Calculated properties

According to optB88-vdW on rev-vdW-DF2 geometries, an ordered monolayer of the amine C4H11N (R-NH2 → RNH2*, R = butyl) on pristine (111) face of Cu2O (remark: this kind of calculation missed its lab check; a non-stoichiometric surface may be more stable; at one density or more, not every molecule is bonded to the surface; at one density or more, includes a rearrangement of the surface) has a more stable of the coverages 3.23 and 4.84 by energy per molecule of 3.23 molecules/nm².

At the DFT-PBEsol level, perovskite SrTiO3 with 1 Ba for Sr in 4 formula units ((111) film at -2% biaxial strain, space group Pm) (remark: not checked against measurements; for one orientation of the dopants) shows a calculated bandgap of 1.9 eV.

According to PBEsol on HSE06 geometries, the H(i)–Si(N) center in β-trisilicon tetranitride [P63/m] (charge -1, spin 1/2, on the N site with 3 Si at a mean 1.74 Å, about C1 symmetry, nucleus: Si with 4 N at 1.70 to 1.74 Å, 4.05 Å from the atom with the most spin) (remark: this charge is never the stable one; the isotropic part lacks core polarization) has an isotropic HFCC of ²⁹Si of -20.7 MHz and an anisotropic ²⁹Si hyperfine constant b (A∥ = a + 2b) of -0.82 MHz.

At the r²SCAN-D4//ωB97X-D3(BJ) level, the gas-phase ion-pair formation e⁻ + CoCl2(NH2) → CoCl(NH2)⁺ + Cl⁻ + e⁻ (remark: not checked against measurements; a ground state's spin is unsure) shows an Eth (thermochemical, 0 K) of 8.21 eV.

At the DFT-r2SCAN level, an O atom (bonded to 2 In and 1 Zn; 3.13 Å from the defect) at an O vacancy (charge +2; the missing O was bonded to 2 In, 1 Ga and 1 Zn; nearest metals In at 2.0 Å, Zn at 2.3 Å, Ga at 2.3 Å, In at 2.7 Å and In at 3.4 Å) in amorphous In-Ga-Zn oxide (In:Ga:Zn = 4:2:3) (remark: not checked against measurements; a learned potential made the glass; the structure isn't a minimum in HSE06; without the cell's charged background, about 0.2 eV higher per unit of positive charge; with the core hole its sign may differ) shows an initial-state O 1s core-level binding energy shift relative to the O average in the defect-free film of -0.21 eV and an O 1s binding energy shift in the initial-state approximation, relative to the same atom without the defect of 0.11 eV.

At the HSE06 on r²SCAN geometries level, a Zn atom (neighbours O at 1.88, 1.91 and 2.00 Å; nearest metal Zn at 3.10 Å; 2.26 Å from the defect) at an O vacancy (charge +2; the missing O was bonded to 1 Ga and 2 Zn; nearest metals Zn at 2.3 Å, Ga at 2.3 Å, Ga at 3.0 Å, Zn at 3.2 Å and Ga at 3.8 Å) in a-InGaZnO4 at a low density of 5.53 g/cm³ (remark: such values missed their lab check; a learned potential made the glass; includes a lasting rearrangement of the glass) shows a ⁶⁷Zn quadrupole coupling C_Q (eQV_zz/h) of 45.4 MHz and a quadrupolar asymmetry parameter ηQ of 0.85.

At the r²SCAN+rVV10 level, a metal-ferroelectric-metal stack of (001)-oriented Pca2_1 Hf0.5Zr0.5O2 and Si-terminated CoSi2(001) at zero bias (8 cation planes thick, ordered alloy, fluorite-type CoSi2 strained to fit the film, abrupt single-domain model, polarization counted from cubic fluorite, with 1 O removed for each outermost cation at its top interface, polarized toward the top interface, at the interface that the polarization points toward) (remark: not checked against measurements; the electrode is strained by up to 5.1%; the film reconstructed here) shows a 2D density of Zr(film)···Si(electrode) close contacts of 15.1 per nm², a shortest contact distance between film Zr and electrode Si atoms of 2.78 Å, an average contact length d_avg from zirconium in the film to silicon in the electrode of 2.81 Å, a 2D density of Hf(film)···Si(electrode) close contacts of 15.1 per nm², a shortest contact distance between film Hf and electrode Si atoms of 2.80 Å and an average contact length d_avg from hafnium in the film to silicon in the electrode of 2.84 Å.

At the rev-vdW-DF2 level, the reaction SiH2CH2CHCH2* → CH2CHCH2* + SiH2* on Si-terminated PtSi(011) (axes b < a < c) (remark: not checked against measurements) shows a reaction energy for separately adsorbed reactants and products of 0.16 eV.